Calculated properties

Formula & Symmetry & Functional & Bulk modulus [GPa] \\
\hline
monoclinic Zr$_{5}$NO$_{2}$ & C2/c & MACE-MPA-0 (machine-learned potential) & 182 \\
trigonal Fe$_{3}$Co$_{2}$Pt & P$\bar{3}$m1 & SevenNet-l3i5 (machine-learned potential) & 231 \\
monoclinic ordered In$_{0.25}$Al$_{0.25}$Ga$_{0.5}$As$_{0.5}$Sb$_{0.5}$ & Cm & r2SCAN & 59 \\
rhombohedral Sr$_{2}$AuP & R3m & HSE06 & 30 \\
orthorhombic ordered ScSn$_{2.5}$Ge$_{0.5}$ & Amm2 & PET-MAD-S 1.6 (machine-learned potential) & 58 \\
tetragonal Ga$_{4}$Mn$_{2}$Y & I4/mmm, #139 & PBEsol & 103 \\
monoclinic Mg$_{10}$Ag$_{12}$CdPb & C2/m & PET-OMat-S (machine-learned potential) & 60 \\
orthorhombic ordered CdSe$_{0.25}$Te$_{0.75}$ & Amm2 & r2SCAN & 43 \\
orthorhombic Y$_{6}$RuRh$_{5}$ & Cmmm & PBEsol & 123 \\
tetragonal Ta$_{2}$MoPd & P4/mmm & PET-OMat-S (machine-learned potential) & 205 \\
hexagonal TiIrSi & P$\bar{6}$m2 & r2SCAN & 222 \\
Ag3PtCu2Al10 & Amm2 & EAM (force field) & 107 \\